transition state for the gas-phase ligand-exchange reaction SiF4 + BH3 → SiHF3 + BH2F, singlet path by ωB97X-D3(BJ) → Si-F distance (breaking bond) 1.78 Å, Si-F Mayer bond order (breaking bond) 0.67, B-H distance (breaking bond) 1.29 Å, B-H Mayer bond order (breaking bond) 0.54, Si-H distance (forming bond) 1.67 Å, Si-H Mayer bond order (forming bond) 0.44
beta-silicon nitride, interstitial Ta atom, charge +2, spin 3/2, about S6 symmetry, nucleus: Si with 4 N at 1.72 to 1.74 Å, 4.55 Å from the atom with the most spin, mean of 6 alike by DD-PBE0 on HSE06 geometries → net spin on the atom (in its Voronoi cell) 0.002 electrons
monoclinic (P21/c) Hf0.5Zr0.5O2 where Nb occupies 6.25% of the cation sites and N occupies 3.12% of the anion sites, stress-free, one quasi-random Hf15Zr15Nb2O62N2 cell by r2SCAN+rVV10 → density 7.881 g/cm³, effective polar phonon frequency 350 cm-1
gas-phase reaction Mo(MeCp)(CO)(NO) + Si(OH)(NH2)3 → MoH(OSi(NH2)3)(MeCp)(CO)(NO), second reactant: a molecular model of a silanol on nitride; surface modeled: silicon nitride by r2SCAN-D4//ωB97X-D3(BJ) (remark: not checked against measurements) → reaction enthalpy at 298 K -120.2 kJ/mol
Al at the fcc Rh Σ5 (310)[001] symmetric tilt GB, one solute atom per 0.91 nm² by RPBE (remark: only its sign in r2SCAN was checked against measurements) → Rice-Wang change in the work of separation per solute atom (negative if embrittling) (solute at its most stable site on either fracture surface) -0.07 eV
pristine Ru(0001), reaction C5H14NSi* + H2 → SiMe3(NMe2) + H* at a full inhibitor layer of (dimethylamino)trimethylsilane (bound by SiMe3(NMe2) → SiC5H14N* + ½ H2; 1.9 per nm²), 1.57 nm² cell, gas at 10 Pa by transition-state theory on rev-vdW-DF2//r2SCAN+rVV10 (remark: r2SCAN+rVV10 missed its lab check on layers' densities and losses) → Arrhenius activation energy of desorption of the gaseous product (250 °C) 0.88 eV, log10 of the rate constant of desorption of the gaseous product in s⁻¹ (250 °C) 10.1
N_Nb in Nb(110) (site depth 4.6 Å), N relaxes off the site by rev-vdW-DF2 → height of N above the clean surface's top atoms -4.60 Å, displacement of N from the lattice site 1.60 Å, distance from N to the nearest Nb 2.12 Å, Bader charge of N -1.53 e, largest displacement of a host atom 0.43 Å
a-InGaZnO4 (cooling rate 3 K/ps), 12 O atoms (those within 4 Å of the defect) at an O vacancy (charge +2; the missing O was bonded to 1 In, 1 Ga and 2 Zn; nearest metals Zn at 2.1 Å, Zn at 2.3 Å, In at 2.5 Å, Zn at 3.0 Å and Ga at 3.1 Å) by r²SCAN (remark: not checked against measurements; a learned potential made the glass; includes a lasting rearrangement of the glass; without the cell's charged background, about 0.2 eV higher per unit of positive charge) → mean initial-state O 1s binding-energy shift (relative to the same atoms without the defect) 0.18 eV